DFT results

MnBiAlTe4, sheet / PBE / magnetic moment 0.7 μ_B/atom